{"formula": "Mn₃SnO₈", "sg": "R3̄m, No. 166", "xc": "r²SCAN+U", "Neel temperature [K]": 66, "mean field temperature [K]": 123, "Curie Weiss temperature [K]": 95, "magnon bandwidth [meV]": 37, "fastest magnon speed [km/s]": 1.8, "slowest magnon speed [km/s]": 1.4}
{"formula": "AlMoO(PO₄)₂", "sg": "P4/ncc, No. 130", "xc": "r²SCAN+U", "Neel temperature [K]": 2.3, "mean field temperature [K]": 4.1, "Curie Weiss temperature [K]": -3.9, "magnon bandwidth [meV]": 2.2, "fastest magnon speed [km/s]": 1.4, "slowest magnon speed [km/s]": 0.22}
{"formula": "NaBa₃RuO₆", "sg": "R3̄c, No. 167", "xc": "r2SCAN", "Neel temperature [K]": 44, "mean field temperature [K]": 60, "Curie Weiss temperature [K]": -55, "magnon bandwidth [meV]": 11, "fastest magnon speed [km/s]": 7.0, "slowest magnon speed [km/s]": 4.4}
{"formula": "Fe(IO3)3", "sg": "P63", "xc": "r2SCAN", "Neel temperature [K]": 27, "mean field temperature [K]": 39, "Curie Weiss temperature [K]": -48, "magnon bandwidth [meV]": 4.5, "fastest magnon speed [km/s]": 2.6, "slowest magnon speed [km/s]": 1.4}
{"formula": "CaTi₂IrO₈", "sg": "Cmmm, No. 65", "xc": "r2SCAN", "Neel temperature [K]": 252, "mean field temperature [K]": 430, "Curie Weiss temperature [K]": -428, "magnon bandwidth [meV]": 103, "fastest magnon speed [km/s]": 51, "slowest magnon speed [km/s]": 15}
{"formula": "Cs₂SrNiF₆", "sg": "Fm3̄m, No. 225", "xc": "r²SCAN+U", "Neel temperature [K]": 0.93, "mean field temperature [K]": 1.3, "Curie Weiss temperature [K]": -1.2, "magnon bandwidth [meV]": 0.33}
{"formula": "Ca₂CrNbO₆", "sg": "I4/m, No. 87", "xc": "r²SCAN+U", "Neel temperature [K]": 35, "mean field temperature [K]": 55, "Curie Weiss temperature [K]": -112, "magnon bandwidth [meV]": 13, "fastest magnon speed [km/s]": 7.9, "slowest magnon speed [km/s]": 3.2}
{"formula": "CoTeO4", "sg": "P2/m", "xc": "r²SCAN+U+rVV10", "Neel temperature [K]": 23, "mean field temperature [K]": 42, "Curie Weiss temperature [K]": 7.6, "magnon bandwidth [meV]": 13, "fastest magnon speed [km/s]": 2.4, "slowest magnon speed [km/s]": 0.39}